Calculated properties

We ran r²SCAN+rVV10 shifted to the HSE06 gap on Ba<sub>3</sub>O<sub>2</sub>Cl<sub>2</sub> [#12] and found that its principal refractive index at 589 nm (29° from a) is 1.74, its refractive index at 50° from [001] at a wavelength of 589 nm is 1.77 and its index of refraction for b-polarized light (589 nm) is 1.77.
We ran r²SCAN+rVV10 shifted to the HSE06 gap on C<sub>24</sub>H<sub>24</sub>N<sub>4</sub>O<sub>4</sub>Si [#2] and found that its principal refractive index at 589 nm (11° from a) is 1.61, its n(589 nm) at 23° from the b axis is 1.84 and its refractive index at 24° from [001] at a wavelength of 589 nm is 1.92.
We ran r²SCAN+U+rVV10 shifted to the HSE06 gap on HgInVCl<sub>6</sub> [#5] and found that its refractive index at 23° from [001] at a wavelength of 589 nm is 1.81, its principal refractive index at 589 nm (23° from a) is 1.87 and its n(589 nm) at 5° from the b axis is 1.89.
We ran r²SCAN+U+rVV10 shifted to the HSE06 gap on MoO(OH) [#11] and found that its refractive index along a* (λ = 589 nm) is 2.10, its index of refraction for b-polarized light (589 nm) is 2.19 and its refractive index n<sub>c</sub> at 589 nm is 2.21.
When LiSr<sub>2</sub>NTe [#123] is calculated with r²SCAN shifted to the HSE06 gap, the index of refraction at 589 nm for light polarized perpendicular to the c-axis is 2.65 and the refractive index n<sub>c</sub> at 589 nm is 2.58.
Measurements on NaCaAlF6·H2O (P21/c) find a refractive index of 1.414 (thomsenolite, single crystal, at 589 nm, monoclinic). We ran r²SCAN shifted to the HSE06 gap on NaCaAlF6·H2O [P21/c] and found that its principal refractive index at 589 nm (46° from a) is 1.42, its index of refraction for b-polarized light (589 nm) is 1.43 and its refractive index at 40° from [001] at a wavelength of 589 nm is 1.43.
We ran r²SCAN shifted to the HSE06 gap on Y<sub>2</sub>NpPuO<sub>8</sub> [#47] and found that its refractive index along the a axis at 589 nm is 4.49, its index of refraction for b-polarized light (589 nm) is 2.46 and its refractive index n<sub>c</sub> at 589 nm is 4.57.
When TlCdNpCl6 [P-31c] is calculated with r²SCAN+rVV10 shifted to the HSE06 gap, the index of refraction at 589 nm for light polarized perpendicular to the c-axis is 1.84 and the refractive index n<sub>c</sub> at 589 nm is 1.80.
We ran r²SCAN shifted to the HSE06 gap on CuCm4O7 [C2/m] and found that its refractive index at 61° from [001] at a wavelength of 589 nm is 2.14, its principal refractive index at 589 nm (18° from a) is 2.32 and its index of refraction for b-polarized light (589 nm) is 2.61.
We ran r²SCAN shifted to the HSE06 gap on ThCN [C2/m] and found that its index of refraction for b-polarized light (589 nm) is 2.55, its principal refractive index at 589 nm (26° from a) is 2.56 and its refractive index at 21° from [001] at a wavelength of 589 nm is 2.78.
We ran r²SCAN+rVV10 shifted to the HSE06 gap on BaSnP2 [I-42d] and found that its index of refraction at 589 nm for light polarized perpendicular to the c-axis is 3.76 and its refractive index n<sub>c</sub> at 589 nm is 3.26.
When Ag<sub>2</sub>AlBS<sub>4</sub> [#82] is calculated with r²SCAN shifted to the HSE06 gap, the index of refraction at 589 nm for light polarized perpendicular to the c-axis is 2.55 and the refractive index n<sub>c</sub> at 589 nm is 2.47.